Simulation summary

With WC, we obtain for HfNi2Ru4Zn (space group Amm2) (remark: doubtful: it includes the strain energy of another functional's geometry) a ΔH_mix relative to HfNi₆Zn (P6̄m2) and HfRu₆Zn (P6̄m2) of 6.643 meV/atom.